DFT results

According to DFT-r2SCAN, a dilute Ge solute in NiSi (space group Pmmn) has a solution energy of Ge of 0.56 eV, a solution energy of Ge referenced to its chemical potential at saturation of 0.56 eV and a Ge solute misfit volume ΔV of 2.8 Å^3.
According to DFT-r2SCAN, a dilute Ge solute in HfTi5C5 (space group C2/m) has a solution energy of Ge of 1.32 eV, a solution energy of Ge referenced to its chemical potential at saturation of 2.80 eV and a Ge solute misfit volume ΔV of 13.7 Å^3.
According to DFT-r2SCAN, a dilute solid solution of germanium in Zr4BN3 (space group Pm-3m) has a solution energy of Ge of 1.65 eV, a solution energy of Ge referenced to its chemical potential at saturation of 3.57 eV and a Ge solute misfit volume ΔV of 16.9 Å^3.